Computed values

pristine Ru(0001), Al atom (bonded to 3 Ru of the surface) of the adsorbed product of the step AlMe2* → AlMe* + Me* (earlier: AlMe3 monomer dissociates at its bond to Me), surface coverage 0.99 nm⁻² by r²SCAN+rVV10 (remark: one Me had left the Al atom beforehand, which the equation doesn't show; the product may have lower forms) → shortest bond length Al-Ru (to the surface) 2.44 Å, longest bond length Al-Ru (to the surface) 2.47 Å, height above the adsorbate-free surface's top heavy atom 1.9 Å